First-principles data

Compound & Space group & Theory & Result \\
\hline
HfMo$_{8}$ & I4/mmm & PET-OMat-S (machine-learned potential) & single-crystal elastic constant C44 82.29 GPa; isotropic Poisson ratio (VRH) 0.313; polycrystalline longitudinal sound velocity 5.752 km/s; polycrystalline transverse sound velocity 3.003 km/s; θ$_{D}$^el 394.7 K \\
In$_{2}$Ir$_{2}$PdZnZr$_{3}$ & Amm2 & r2SCAN & lattice parameter along the a axis 3.424 Å; unit cell dimension b 12.95 Å; unit cell dimension c 7.507 Å; ρ$_{calc}$ 10.57 g/cm3; average nearest-neighbor distance 2.695 Å \\